Calculated properties

TlNb12Te16 (Cm) by r²SCAN+rVV10 -> atomic volume 25.2 Å3/atom
Zn2Ca2Si3 (Cmcm) by r²SCAN -> clean-limit London penetration depth (r2SCAN, with any spin-orbit correction) 100 nm, clean-limit coherence length (r2SCAN, with any SOC correction) 1052 nm, electron–phonon coupling constant times mean square phonon energy (r2SCAN, including any spin–orbit correction) 173 meV², α²F-weighted log-average phonon energy from r2SCAN, including any correction for SOC 15.0 meV, thermodynamic critical field Hc at 0 K 2 mT
inverse trirutile WCr2O6, temperature: 900 by Boltzmann equation in r²SCAN+U -> r2SCAN+U BTE mode-averaged phonon linewidth normalized by frequency at 900 K 3.43 %, wave-like tunneling fraction of the lattice thermal conductivity at 900 K from the Boltzmann transport equation with r2SCAN+U 9.44 %
Sr2Zn5Si3 (P4mm) by r²SCAN -> heat of formation -0.36 eV/atom
TaCuRb2Te4 (Fddd) by r²SCAN -> atomic volume 37.8 Å3/atom
SnInO3 (P-31m) by r²SCAN -> atomic volume 17.1 Å3/atom
ZnCdSeS (R3m) by HSE06+D3 -> magnetization M 0.00 μB per atom
La2SbN (P4/nmm) by HSE06 (remark: without spin-orbit coupling) -> computed bandgap energy 0.13 eV
ScAg6F12 (R-3) by r²SCAN -> shear modulus 15 GPa, E 41 GPa
LiLaC2N4 (P2_1/m) by HSE06 -> computed bandgap energy 4.27 eV
cubic spinel Fe2CoO4, start: r²SCAN+U by G₀W₀@r²SCAN+U -> bandgap from one-shot GW on top of r2SCAN+U 1.76 eV, smallest direct QP gap between same-spin bands from one-shot GW on r2SCAN+U 2.78 eV, conduction band edge spin splitting (G0W0 on r2SCAN+U) 2.14 eV, energy separation between the spin-up and spin-down VBMs in one-shot GW starting from r2SCAN+U 1.02 eV
Co4Y3 (C2/m) by r²SCAN -> atomic volume 19.6 Å3/atom
Ga2SbSe4 (P4/nnc), temperature: 900, bands: hse06, carriers: holes, doping: 19 by AMSET without the carriers' screening of phonons (r²SCAN's bands fitted to HSE06's, with spin-orbit coupling) -> Seebeck coefficient calculated with AMSET at 900 K and a hole concentration of 10¹⁹ cm⁻³ 539 μV K⁻¹, peak thermoelectric power factor (PF) for holes calculated with AMSET at 900 K 2.9 μW/(cm K²), doping-optimised p-type AMSET power factor along the most favourable axis at 900 K 3.5 μW/(cm K²), p-type power factor anisotropy at 900 K (AMSET, best-axis peak over worst-axis value at the same doping) 1.9, p-type zT_max at 900 K for an assumed κ_lat 0.23
CrHf4N5 (R-3m) by r²SCAN -> shear modulus 167 GPa, E 415 GPa
BaIn2P2 (P21/m) by HSE06 -> heat of formation -0.70 eV/atom
Ba4Cu2O7 (P21/c) by r²SCAN's bands fitted to HSE06's (with spin-orbit coupling) -> input bandgap (HSE06+SOC) 2.13 eV